Simulation summary

Q: What does DFT (r2SCAN) give for BiSn₃In₂Au₄Sb₂ [I4̄2m, No. 121]?
A: The atomic volume is 25.8 Å3/atom.

Q: What does DFT (r2SCAN) give for Pb4SeTe3 [Cmmm] (remark: without LO-TO splitting)?
A: The top zone-centre optical mode is 115 cm^-1.

Task: estimate the hybrid DFT (HSE06) result for AlIn₂P₂As [P3m1, No. 156] (-4.5% biaxial strain in (0001), no Poisson relaxation).
Answer: calculated VBM–CBM gap 1.85 eV

Task: estimate the DFT (r2SCAN) result for lanthanum vanadate [I4₁/a, No. 88] (starting from the I41/a structure).
Answer: aggregate shear-wave velocity V_S 3.036 km s⁻¹ and Debye temperature from elastic constants 426.8 K

Task: estimate the DFT (PBEsol) result for Ga₂B₂AsPSb₂ [C2, No. 5] (remark: doubtful: the gap is so narrow that the bands may be inverted).
Answer: electron effective mass 0.26 m_0

Q: What does rVV10 give for Pb₃SnF₄Br₄ [Cm, No. 8]?
A: The crystal density is 5.849 g/cm³, the avg. NN distance r_NN is 2.587 angstrom, the length of lattice vector a is 12.23 angstrom, the cell length b is 9.014 angstrom, the unit-cell parameter c is 6.611 angstrom and the conventional unit-cell parameter β is 117.8 °.

Q: What does DFT (PBEsol) give for RbH₂PO₃S [Cm, No. 8] (remark: doubtful)?
A: The direction-averaged hole mass m_h (harmonic mean) is 6.921 m_0.

Q: What does DFT (PBEsol) give for ordered Al₀.₅In₀.₂₅Ga₀.₂₅As₀.₂₅Sb₀.₇₅ [Amm2, No. 38]?
A: The atomic volume is 28.7 Å3/atom.

Task: estimate the DFT (PBEsol) result for Al₂YGe₂ [P3̄m1, No. 164].
Answer: lowest zone-center optical phonon frequency (negative if imaginary) 110.8 cm^-1

Q: What does DFT (r2SCAN) give for HgSn₃Pb₂Se₆ [Cm, No. 8]?
A: The calculated VBM–CBM gap is 0.52 eV.

Task: estimate the sX-LDA result for InBa₂O₃Cl [P4/nmm, No. 129].
Answer: calculated VBM–CBM gap 3.11 eV

Task: estimate the PET-OMAD-S (machine-learned potential) result for wurtzite-derived Mg₂SbN₃ [Cmc2₁, No. 36].
Answer: VRH shear modulus G 58.99 GPa, Young's modulus (Voigt–Reuss–Hill average) 151.8 GPa, Poisson's ratio (Hill) 0.287, polycrystalline longitudinal elastic wave velocity v_l 6.748 km s⁻¹, aggregate shear-wave velocity V_S 3.690 km s⁻¹ and Debye temperature from elastic constants 513.6 K